DFT results

- SnMoSi (space group P3_212), -3% biaxial strain in the (0001) plane, other dimensions held: HSE06@PBE computed direct gap Eg,dir 0.908 eV